{"formula": "Al2GaP3", "sg": "C222, orthorhombic", "xc": "rSCAN", "theoretical Eg [eV]": 1.9}
{"formula": "BaGeO3", "sg": "Amm2, orthorhombic", "case": "using the BaSiO3 cell parameters", "xc": "HSE06@PBE", "theoretical Eg [eV]": 3.9}